Calculated properties

ScLiS$_2$ [R$\bar{3}$m, No. 166], +2.25% [1$\bar{1}$00] uniaxial strain, lateral dimensions fixed / PBEsol / total energy per atom referenced to zero strain: 3.547 meV atom⁻¹ / uniaxial stress σ (positive in tension): 2.959 GPa
BN [F$\bar{4}$3m, No. 216], under uniaxial strain of -3% in the [110] direction / SevenNet-0 (machine-learned potential) / total energy per atom referenced to zero strain: 10.80 meV atom⁻¹ / uniaxial stress σ (positive in tension): -19.81 GPa
Ge$_5$Si [P3m1, No. 156], (11$\bar{2}$0) plane strained biaxially by +2.25%, remaining dimensions unchanged / rev-vdW-DF2 / total energy per atom referenced to zero strain: 10.84 meV atom⁻¹ / average in-plane normal stress (+ tensile, − compressive): 3.145 GPa
Ag [Fm-3m], -3% biaxial strain in the (001) plane / WC (remark: doubtful) / total energy per atom referenced to zero strain: 8.065 meV atom⁻¹
ordered Cd$_{0.5}$Zn$_{0.5}$S [P$\bar{4}$m2, No. 115], biaxial ε$_∥$ = +2.4%, (001) plane / PBE+D3(BJ) / total energy per atom referenced to zero strain: 4.787 meV atom⁻¹ / average in-plane normal stress (+ tensile, − compressive): 1.401 GPa
Zn$_2$SrSb$_2$ [P$\bar{3}$m1, No. 164], biaxial ε$_∥$ = +3%, (0001) plane / r2SCAN / total energy per atom referenced to zero strain: 14.42 meV atom⁻¹ / average in-plane normal stress (+ tensile, − compressive): 2.688 GPa
alpha-Ti [P63/mmc], -3.6% biaxial strain in the (0001) plane / spline MEAM (force field) / total energy per atom referenced to zero strain: 33.75 meV atom⁻¹ / average in-plane normal stress (+ tensile, − compressive): -9.116 GPa
B2 MgY [Pm-3m], +0.8% uniaxial strain along [110] / MEAM (force field) / total energy per atom referenced to zero strain: 0.316 meV atom⁻¹ / uniaxial stress σ (positive in tension): 0.477 GPa
ZnBeSeTe [R3m, No. 160], (0001) plane strained biaxially by -3%, remaining dimensions unchanged / LDA / total energy per atom referenced to zero strain: 21.48 meV atom⁻¹ / average in-plane normal stress (+ tensile, − compressive): -5.675 GPa
ordered Ga$_{0.5}$Al$_{0.5}$N [P4/mmm, No. 123], under uniaxial strain of -2% in the [001] direction / LDA / total energy per atom referenced to zero strain: 4.525 meV atom⁻¹ / uniaxial stress σ (positive in tension): -8.121 GPa
ZnSiN$_2$ [R3m, No. 160], (0001) plane strained biaxially by -4.5%, remaining dimensions unchanged / revPBE+D3(BJ) / total energy per atom referenced to zero strain: 64.71 meV atom⁻¹ / average in-plane normal stress (+ tensile, − compressive): -24.34 GPa
C15 W$_2$Hf [Fd$\bar{3}$m, No. 227], under uniaxial strain of +0.5% in the [111] direction / PET-OMAD-S (machine-learned potential) / total energy per atom referenced to zero strain: 0.326 meV atom⁻¹ / uniaxial stress σ (positive in tension): 1.170 GPa
ZnO [F$\bar{4}$3m, No. 216], under uniaxial strain of -1.5% in the [111] direction / Tersoff (force field) / total energy per atom referenced to zero strain: 1.224 meV atom⁻¹ / uniaxial stress σ (positive in tension): -2.206 GPa
NiSi3P4 [I-42m], +2% biaxial strain in the (001) plane, other dimensions held / PBEsol / total energy per atom referenced to zero strain: 10.24 meV atom⁻¹ / average in-plane normal stress (+ tensile, − compressive): 4.608 GPa
AlN, biaxial ε$_∥$ = +2%, (0001) plane / MEAM (force field) / total energy per atom referenced to zero strain: 8.404 meV atom⁻¹ / average in-plane normal stress (+ tensile, − compressive): 5.890 GPa
NaCl-type BaSe, under uniaxial strain of -2% in the [111] direction / LDA+SOC / total energy per atom referenced to zero strain: 1.739 meV atom⁻¹ / uniaxial stress σ (positive in tension): -0.784 GPa